formula, symmetry, system, theory, remark, result
In5As2P2Sb, P1, -, DFT (LDA), doubtful: it includes the strain energy of another functional's geometry, mixing energy relative to In5As4Sb and In5P4Sb in the I-4 structure 1.191 meV/atom
magnesium zirconium nitride MgZr4N5, I4/m, -, DFT-r2SCAN, -, lattice constant a 7.198 Å; c lattice constant 4.539 Å
Co3Ni2O8, C2/m, "neutral O vacancy (next to 2 Co and 1 Ni), 26-atom cell", DFT-r2SCAN, "doubtful: the average over energy may be far from the value at the Fermi level itself, and can even change the other way", N(E) within ~0.4 eV of E_F 0.451 states/eV per atom; spin polarization ratio near the Fermi energy 11.60 %
InSnBi intermetallic, -, "thin (100)-oriented layer, thickness of about 9 Å, with substitution of the outermost In by Au", DFT-PBEsol, -, calculated VBM–CBM gap 0.0 eV
chromium boride Cr3B2, P4/mbm, "(101)-oriented surface, 6.3 Å thick film", DFT-r2SCAN, doubtful, N(E) within ~0.2 eV of E_F 0.515 states/eV per atom; spin polarization ratio near the Fermi energy -5.14 %; max. atomic spin moment m_s 2.708 μB
Y2AuCu4Ga3, P-4m2, "neutral Ga vacancy (5-fold site), 30-atom cell, from the pure elements", DFT-PBEsol, -, defect formation enthalpy ΔH_f 1.3 eV
Ba2IrCu intermetallic, R3m, "gold-on-copper substitution (AuCu), site fraction 1/7", DFT-HSE06, -, substitution energy E_sub -0.5 eV
barium ruthenium aluminum oxide Ba2RuAlO6, Fm-3m, -, MACE-MPA-0 (machine-learned potential), not the ground state, formation energy per atom -2.4 eV per atom
Sr2Ir3CuGe4, C222, "Al substituting for Ge (site 1 of 3), 1 in 12", DFT-PBEsol, -, substitution energy E_sub -0.3 eV
magnesium cadmium zinc sulfide Mg4CdZnS6, P2/m, "silver-on-cadmium substitution (AgCd), site fraction 1/4", DFT-PBEsol, "doubtful: the moment doesn't fit the electron count, so bands are partly filled on this k-mesh", total magnetization of the cell 0.887 μB; max. atomic spin moment m_s 0.197 μB
In6NP4As, R3, "sulfur-on-phosphorus substitution (SP) (site 2 of 2), site fraction 1/8", DFT (LDA), doubtful: it includes the strain energy of another functional's geometry, substitution energy E_sub -0.5 eV
RbNbCl6, R-3m, "(11-20) surface, 19.2 Å film", DFT-r2SCAN, -, calculated VBM–CBM gap 2.3 eV
Fe2Co2Pd4As3P, Fmm2, -, DFT-HSE06, -, atomic volume 13 Å³ per atom
InSbTe3, Pnma, "sheet, 1 layer", r2SCAN+D3(BJ), -, electron affinity 4.1 eV
hexagonal perovskite BaNiO3, -, -, MN15, -, calculated largest E_g near the Fermi energy 5.020 eV; calculated gap between the highest occupied and lowest unoccupied levels 5.020 eV
GeSiO4, Pmmm, "sulfur-on-oxygen substitution (SO) (next to 3 Ge), site fraction 1/32", DFT-r2SCAN, -, lattice constant a 2.781 Å; b-axis length 6.109 Å; c lattice constant 6.266 Å; mean dopant-site bond length (CN = 3) 2.087 Å; change in cell volume per atom 3.733 %